Q: What does LDA give for MgCdZn2S4 (space group I-42m)?
A: The electron band mass is 0.17 m_e.

Task: estimate the AM05 result for Cs3RbPb4I12 (space group Pm).
Answer: electron band mass 0.51 m_e

Task: estimate the r2SCAN+rVV10 result for Cd2GeTe4 (space group I-4).
Answer: electron band mass 0.12 m_e

Q: What does r2SCAN give for manganese carbodiimide (space group P-6m2)?
A: The electron band mass is 1.43 m_e.

Task: estimate the r2SCAN result for MgTlBi (space group F-43m).
Answer: electron band mass 0.19 m_e

Q: What does HSE06+D3(BJ) give for ZrPt3S3Se5 (space group Pm)?
A: The electron band mass is 0.40 m_e.

Q: What does PBEsol give for In3Ga2Al2As7 (space group I-4m2) (remark: doubtful: the gap is so narrow that the bands may be inverted)?
A: The electron band mass is 0.03 m_e.

Q: What does r2SCAN give for Ba2HfSe4 (space group I4/mmm) (remark: doubtful)?
A: The electron band mass is 0.24 m_e.

Task: estimate the r2SCAN result for Cs2AgIrCl6 (space group P-3m1).
Answer: electron band mass 1.45 m_e

Task: estimate the PBEsol result for SnGe2SiO8 (space group C2/m).
Answer: electron band mass 0.26 m_e

Q: What does LDA give for RbTaSI4 (space group C2)?
A: The electron band mass is 0.68 m_e.

Task: estimate the MVS result for Sc2AsPSe8 (space group P1) (remark: doubtful).
Answer: electron band mass 0.75 m_e

Task: estimate the r2SCAN result for NaTlFe2Te4 (space group C2) (remark: doubtful: it relaxed to a cell whose proportions differ from the given one's by over 8%).
Answer: electron band mass 0.96 m_e

Task: estimate the vdW-DF3-opt2 result for Mg2Cd2BeSe5 (space group Imm2).
Answer: electron band mass 0.15 m_e

Task: estimate the r2SCAN result for NaAgHgSiSeTe3 (space group P1).
Answer: electron band mass 0.15 m_e

Task: estimate the PBEsol result for AgTlSnCl6 (space group P312).
Answer: electron band mass 1.13 m_e

Task: estimate the PBEsol result for ZnBiO2I (space group I4mm).
Answer: electron band mass 0.24 m_e

Q: What does r2SCAN+D3(BJ)-ATM+SOC give for K2ThSb2 (space group P-3m1) (remark: doubtful)?
A: The electron band mass is 0.76 m_e.

Q: What does AM05 give for Li3Y2ScS3Te3 (space group P31m)?
A: The electron band mass is 1.11 m_e.

Q: What does r2SCAN give for B3N2P (space group I-4m2)?
A: The electron band mass is 0.43 m_e.

Q: What does HSE06 give for Al4BNP4 (space group R3m) (remark: doubtful)?
A: The electron band mass is 0.27 m_e.

Task: estimate the LDA (VWN) result for CaTlSeCl (space group R3m).
Answer: electron band mass 1.20 m_e

Task: estimate the SCAN result for Sr2Sn (space group Fm-3m).
Answer: electron band mass 0.52 m_e

Q: What does PBEsol give for AuAlS2 (space group R-3m)?
A: The electron band mass is 0.29 m_e.